Calculated properties

Crystal	Space group	Theory	Remark	top zone-centre optical mode [cm⁻¹]
CrNb10	C2/m, No. 12	MACE-MPA-0 (machine-learned potential)	without LO-TO splitting	222